Q: What does r2SCAN give for rhombohedral LaY2O4 (R-3m, rhombohedral) (remark: the magnetic order is undecided)?
A: The magnetization M is 0.06 μ_B/atom.

Q: What does r2SCAN+rVV10 give for orthorhombic Tl2In2SeS3 (Fmm2, orthorhombic)?
A: The magnetization M is 0.00 μ_B/atom.

Task: estimate the r2SCAN result for hexagonal Sc5Ir3 (P63/mcm, hexagonal).
Answer: magnetization M 0.00 μ_B/atom

Q: What does r2SCAN give for tetragonal Na2Nb4O5Cl2 (I4/mmm, tetragonal)?
A: The magnetization M is 0.00 μ_B/atom.

Q: What does vdW-DF3-opt2 give for ScSCl (Pmmn)?
A: The magnetization M is 0.00 μ_B/atom.

Task: estimate the r2SCAN result for trigonal TlSi17Sb (P3m1, trigonal).
Answer: magnetization M 0.00 μ_B/atom

Q: What does r2SCAN give for cubic Y2Ir (Fm-3m, cubic)?
A: The magnetization M is 0.00 μ_B/atom.

Task: estimate the r2SCAN+rVV10 result for orthorhombic InAl11Sb12 (Pmn21, orthorhombic).
Answer: magnetization M 0.00 μ_B/atom

Q: What does r2SCAN give for tetragonal Ta2W2As (P4/nmm, tetragonal)?
A: The magnetization M is 0.00 μ_B/atom.

Task: estimate the PBE0 result for thortveitite-type Y2Si2O7.
Answer: magnetization M 0.00 μ_B/atom

Task: estimate the r2SCAN result for antifluorite K2O (Fm-3m).
Answer: magnetization M 0.00 μ_B/atom

Q: What does PBEsol give for monoclinic KV2O5 (P21/m, monoclinic)?
A: The magnetization M is 0.00 μ_B/atom.

Q: What does r2SCAN give for monoclinic Hf2N2Te (C2/c, monoclinic)?
A: The magnetization M is 0.00 μ_B/atom.

Q: What does r2SCAN give for trigonal Zr19VSb12N3Te (P312, trigonal)?
A: The magnetization M is 0.00 μ_B/atom.

Task: estimate the r2SCAN result for monoclinic Ca4H5(NH)(NH2) (Cm, monoclinic).
Answer: magnetization M 0.00 μ_B/atom

Task: estimate the r2SCAN result for trigonal Pd3Au7 (P3, trigonal).
Answer: magnetization M 0.00 μ_B/atom

Task: estimate the r2SCAN result for orthorhombic Rb2KInSb2 (Ibam, orthorhombic).
Answer: magnetization M 0.00 μ_B/atom

Task: estimate the r2SCAN+U+rVV10 result for trigonal MnReAsO7 (P-3, trigonal).
Answer: magnetization M 0.00 μ_B/atom

Q: What does r2SCAN give for hexagonal Ge3Mo4N3 (P63/mcm, hexagonal)?
A: The magnetization M is 0.00 μ_B/atom.

Q: What does r2SCAN give for MgAg6Al2 (Immm)?
A: The magnetization M is 0.00 μ_B/atom.

Q: What does r2SCAN+rVV10 give for In3GaN4 (Cm)?
A: The magnetization M is 0.00 μ_B/atom.

Task: estimate the r2SCAN+rVV10 result for monoclinic Cs2NH2 (C2, monoclinic).
Answer: magnetization M 0.00 μ_B/atom

Task: estimate the r2SCAN result for monoclinic Ba2Y2Ni4Ir3H2 (C2/m, monoclinic) (remark: the magnetic order is undecided).
Answer: magnetization M 0.00 μ_B/atom

Q: What does r2SCAN give for cubic LuMg7 (P-43m, cubic)?
A: The magnetization M is 0.00 μ_B/atom.

Task: estimate the HSE06 result for trigonal AlTiAsO6 (P312, trigonal).
Answer: magnetization M 0.00 μ_B/atom

Task: estimate the r2SCAN result for tetragonal YNb2Al4 (I4/mmm, tetragonal).
Answer: magnetization M 0.00 μ_B/atom

Q: What does r2SCAN give for rhombohedral Ni2O3 (R-3, rhombohedral)?
A: The magnetization M is 0.00 μ_B/atom.

Q: What does r2SCAN give for monoclinic BaCu2O4 (C2/m, monoclinic)?
A: The magnetization M is 0.00 μ_B/atom.

Q: What does r2SCAN+rVV10 give for triclinic RuC2O2I2 (P-1, triclinic)?
A: The magnetization M is 0.00 μ_B/atom.

Task: estimate the PBEsol result for Ti6Fe5In2 (Cmmm).
Answer: magnetization M 0.00 μ_B/atom

Task: estimate the r2SCAN+rVV10 result for rhombohedral NaMoAs (R-3, rhombohedral).
Answer: magnetization M 0.00 μ_B/atom

Task: estimate the r2SCAN+rVV10 result for tetragonal AgCuAl2S4 (I-4, tetragonal).
Answer: magnetization M 0.00 μ_B/atom